formula	space group	theory	remark	Pugh ratio (K/G)	longitudinal sound velocity vL [km/s]	shear-wave speed cs [km/s]	Debye sound velocity vD [km/s]	Debye temperature (ΘD) [K]	amorphous limit of the lattice thermal conductivity [W/(m·K)]
Sr-Pd-Pt compound Sr4PdPt	I41/amd	DFT-r2SCAN	metallic, and in good metals electrons carry most of the heat	2.61	3.07	1.55	1.73	160	0.33
La-Ni-In compound La4Ni3In16	P4/mmm	DFT-r2SCAN	metallic, and in good metals electrons carry most of the heat	2.05	3.77	2.05	2.29	236	0.53
V2O2(CN2)	P-3m1	DFT-r2SCAN	-	4.07	7.68	3.30	3.73	513	1.7
Ca-Ag-Au compound Ca3Ag3Au2	P-62m	DFT-r2SCAN	metallic, and in good metals electrons carry most of the heat	2.39	3.42	1.77	1.99	207	0.47
vanadium iron nitride V4Fe2N	Fd-3m	DFT-r2SCAN	metallic, and in good metals electrons carry most of the heat	1.53	7.40	4.37	4.84	640	1.8
C10H18O4Sn2	P-1	r2SCAN+rVV10	-	1.93	3.22	1.78	1.98	274	0.81
Pd2Pt3In	Fddd	DFT-r2SCAN	metallic, and in good metals electrons carry most of the heat	3.44	4.25	1.94	2.19	260	0.72
indium gallium fluoride InGaF6	R-3	DFT-r2SCAN	-	0.90	3.95	2.65	2.89	366	0.93
Ba2Sr2CaTi5O15	Pm	DFT-r2SCAN	-	1.98	6.46	3.55	3.95	510	1.4
Y-Sc-Zn compound YSc4Zn5	P4/mmm	DFT-r2SCAN	metallic, and in good metals electrons carry most of the heat	1.66	5.25	3.04	3.37	374	0.88
Sr-Ca-Ni compound SrCa3Ni2	C2/m	r2SCAN+rVV10	metallic, and in good metals electrons carry most of the heat	1.58	3.64	2.13	2.37	226	0.45
Nb2PtSe2S4	C2/m	r2SCAN+rVV10	metallic, and in good metals electrons carry most of the heat	1.88	3.66	2.04	2.28	248	0.58
Ca2ZrIr4Ge3	P-4m2	DFT-r2SCAN	metallic, and in good metals electrons carry most of the heat	2.61	4.57	2.30	2.58	289	0.72
Fe-Ni-Pd compound Fe5Ni6Pd	Cmmm	DFT-r2SCAN	metallic, and in good metals electrons carry most of the heat	2.43	5.74	2.96	3.31	437	1.3
Sr-Mg-Ag compound Sr3Mg4Ag4	Immm	DFT-r2SCAN	metallic, and in good metals electrons carry most of the heat	2.38	3.62	1.88	2.10	210	0.46
lanthanum copper rhodium oxide La2CuRhO6	R-3	DFT-r2SCAN	-	2.90	5.89	2.87	3.22	417	1.2
manganese boride Mn5B6	Cmmm	DFT-r2SCAN	metallic, and in good metals electrons carry most of the heat	1.29	8.94	5.51	6.08	897	2.7
Fe(VO)2(PO4)2	P21/c	r2SCAN+U	-	1.92	6.86	3.81	4.24	559	1.6
silver magnesium tin selenide Ag2MgSnSe4	I-4	r2SCAN+rVV10	-	4.31	3.59	1.51	1.71	170	0.41
silver magnesium fluoride Ag3Mg4F12	Im-3	DFT-r2SCAN	metallic, and in good metals electrons carry most of the heat	2.34	5.60	2.92	3.27	422	1.2
Pr6N3S4Br	Pnma	DFT-r2SCAN	-	1.97	4.78	2.63	2.93	306	0.69
yttrium palladium indium silicide Y2Pd4InSi3	P-4m2	DFT-r2SCAN	metallic, and in good metals electrons carry most of the heat	3.17	5.02	2.37	2.66	302	0.79
β-zirconium nitride iodide	-	r2SCAN+rVV10	-	1.94	3.76	2.08	2.32	250	0.58
Mg-Pd-Ga compound Mg5Pd2Ga5	C2/m	DFT-r2SCAN	metallic, and in good metals electrons carry most of the heat	2.03	4.74	2.59	2.89	328	0.80